Computed values

Formula; Symmetry; Case; Functional; Remark; Defect formation energy [eV]
Sr₂LuBiO₆; C2/m; neutral Sr self-interstitial, 30 atoms per supercell, pure elements as reference; hybrid DFT (HSE06); doubtful: it includes the strain energy of another functional's geometry; 1.56